Rb2IrCl6 (Fm-3m): theory against experiment

Formation energy. Measurements give -290.9 kcal/mol, or -1.402 eV/atom (formation enthalpy, 298 K). Calculations give -1.517 eV/atom with r²SCAN+rVV10.